DFT results

GGA-PBEsol run on (101)-oriented Ca5 Mg4 Y1 surface in P4/mmm, thickness t = 7.6 Å finished: surface energy γ = 0.72 J m⁻²